orthorhombic HfNbO4 [Cmmm] / DFT-PBE / mean density of states in a window of roughly ±0.2 eV centred on E_F: 0.490 states/eV per atom
D022 titanium trialuminide, biaxial ε_∥ = -3%, (001) plane / DFT-PBEsol / mean density of states in a window of roughly ±0.2 eV centred on E_F: 0.364 states/eV per atom / average band velocity magnitude at E_F: 5.237 10⁵ m/s / average in-plane stress (tensile positive): -9.446 GPa